Computed values

Formula & Symmetry & System & Theory & Remark & Result \\
\hline
Ta2/Cu(100) & - & most stable configuration found, no reaction with the surface & GGA-PBEsol & the same calculation in r2SCAN+rVV10 missed its lab check & island binding energy per atom with respect to well-separated adatoms (> 0 if bound) 1.10 eV; detachment energy of one atom to an isolated adatom 2.20 eV; E$_{form}$ per atom (vs. bulk metal) 2.57 eV; energy released per atom on forming the adsorbed cluster from free gas-phase atoms (positive if exothermic) 6.36 eV \\
C-type O$_3$Y$_2$ & - & vacancy-assisted diffusion of substitutional Cl on O sites, path: the lowest for long-range travel, charge +3 & GGA-PBEsol & a rival form or path lies close; not checked against measurements & lowest eigenvalue of the saddle-point elastic dipole tensor relative to the orientation-averaged ground state (positive for lattice expansion) -1.4 eV; middle eigenvalue of ΔP = P$_{saddle}$ − ⟨P$_{ground}$ state⟩, with ⟨ ⟩ the average over orientations (positive for lattice expansion) 3.6 eV; largest principal value of the saddle-point elastic dipole tensor relative to the orientationally averaged ground-state dipole tensor (positive for lattice expansion) 12.2 eV \\
GaInO$_4$Zn & P2/m & defect pair of a substitutional W impurity at the In site and the In vacancy, Ga and Zn ordered in rows, charge +1, spin 1/2, on the In site with 6 O at a mean 2.19 Å and the In site with 6 O at a mean 2.19 Å, about C1 symmetry, nucleus: In with 6 O at 2.13 to 2.24 Å, 5.06 Å from the atom with the most spin & HSE & - & e²Qq/h of ¹¹⁵In 161 MHz; EFG asymmetry (V$_{xx}$ − V$_{yy}$)/V$_{zz}$ 0.49; net spin within the atom's Voronoi cell 0.000 electrons \\
the gas-phase reaction HfI4 + cyclo[CH2SiH2CH2SiH2] → Hf(CH2SiH2CH2SiH2I)I3 & - & second reactant: a molecular model of a carbosilane ring of two Si; surface modeled: a low-k organosilicate & transition-state theory with Eckart tunneling on r2SCAN-D4//ωB97X-D3(BJ) & not checked against measurements; another of the model's groups binds in the highest saddle, which may lie too low & log₁₀[k$_∞$(100 °C)/(cm³ molec⁻¹ s⁻¹)] -29.4; log₁₀[k$_∞$(200 °C)/(cm³ molec⁻¹ s⁻¹)] -26.4; log₁₀[k$_∞$(300 °C)/(cm³ molec⁻¹ s⁻¹)] -24.4; log₁₀[k$_∞$(400 °C)/(cm³ molec⁻¹ s⁻¹)] -23.0 \\